We ran DFT-r2SCAN on Sc2InN in P63/mmc and found that its (ρλ)_max (worst transport axis) is 53.7 ×10⁻¹⁶ Ω m².